Computed values

## Pd$_8$Cu$_2$In(100) slab in C2/m, #12, 13.2 Å thick layer
DFT-PBEsol results
specific surface energy: 1.9 J/m^2

## Cs$_5$HBr$_4$ in Fmmm, #69, point defect S$_{Br}$ (site 2 of 2), substituted fraction x = 1/12
DD-r2SCANH results
remark: doubtful
total spin moment per cell: 1 Bohr magnetons

## FeCuO in P4/nmm, #129, nanosheet, layer count 2
rVV10+SOC results
remark: not the ground state
magnetization M: 1.1 μB/atom

## ordered MnCo$_4$Al$_{0.5}$In$_{2.5}$ in P2/m, #10
DFT-PBEsol results
atomic volume: 13 Å3/atom

## ScIn3N4 in R3m, As substituting for N (site 2 of 4), 1 in 16
MGGAC results
theoretical largest spacing between adjacent energy levels near the Fermi level: 0.203 eV
theoretical electronic gap between occupied and empty levels: 0.203 eV

## Co5Si in P4/mmm, (101) surface, 7.4 Å film
DFT-r2SCAN results
electronic density of states near the Fermi level (within about 0.2 eV): 0.698 states/eV per atom
spin polarization near the Fermi level: -53.34 %
highest spin magnetic moment among all atomic sites: 2.122 Bohr magnetons

## SrMgZn$_2$Ge$_2$ in P$\bar{3}$m1, #164
HSE12s results
electronic density of states near the Fermi level (within about 0.2 eV): 0.106 states/eV per atom

## BaTiO3 in Amm2, Cs substituting for Ba, 1 in 8
TM results
remark: doubtful
total spin moment per cell: 0.330 Bohr magnetons
highest spin magnetic moment among all atomic sites: 0.021 Bohr magnetons

## Hf$_5$TaRu$_6$(001) slab in Immm, #71, 13.6 Å thick layer
r2SCAN+SOC results
remark: doubtful
electronic density of states near the Fermi level (within about 0.2 eV): 0.488 states/eV per atom

## yttrium fluoroselenide (YSeF) in P6$_3$/mmc, #194, (11$\bar{2}$0)-oriented surface, 5.9 Å thick layer
r2SCAN+SOC results
ionization energy: 5.9 eV

## Ba$_2$PdZn$_4$Ge$_3$ in C222, #21, point defect Ga$_{Zn}$ (site 3 of 3), substituted fraction x = 1/12
DFT-HSE06 results
electronic density of states near the Fermi level (within about 0.4 eV): 0.228 states/eV per atom

## MnGe in P6/mmm
DFT-r2SCAN results
atomic volume: 15 Å3/atom

## CoNi$_6$Ge in Cm, #8, near pair
DFT-r2SCAN results
d$_{min}$(Co–Co): 2.419 angstrom

## CoNi2Zn in I4/mmm, (100) surface, 3.5 Å film
HSE12 results
theoretical energy gap: 0.0 eV

## YCo4Sn6 in I-42m
DFT-HSE06 results
remark: doubtful: it includes the strain energy of another functional's geometry
formation energy: 0.0 eV atom⁻¹

## Bi$_7$SbS$_{12}$ in Pm, #6
PBEsol+D3(BJ) results
directional harmonic mean hole mass ⟨1/m$_h$*⟩⁻¹: 2.987 mₑ